Ziman's formula (on r²SCAN's electron-phonon coupling, with PBEsol's spin-orbit correction) predicts that Ca1 Ir1 Sn2 (Cmcm, No. 63) has a rise of the phonon-limited resistivity with temperature at 300 K in r2SCAN, with any correction for spin-orbit coupling of 0.352 % per K. r²SCAN, with independent particles gives Pt3 Sr3 Zn1 (Cmcm, No. 63) (gap: HSE06) a thickness for an optical density of 3 at 193 nm of 84 nm, a film's refractive index n at 193 nm of 1.17 and a film's extinction coefficient k at 193 nm of 1.32. r²SCAN+DMFT at 600 K with a fixed double counting, paramagnetic, with an assumed rate for phonons predicts that Mn5 Sn7 (I4mm, No. 107) has a paramagnet's resistivity at 600 K by DMFT of 186 μΩ cm and a paramagnet's Seebeck coefficient at 600 K by DMFT of 13 μV/K. r2SCAN gives the (11-21) surface plane of Hg1 In1 Lu1 (P-62m, No. 189) a surface energy of 0.84 J/m².